{"compound": "LaOs(21-30)", "space_group": "P6_3/mmc", "method": "DFT (LDA)", "vacuum work function [eV]": 3.0}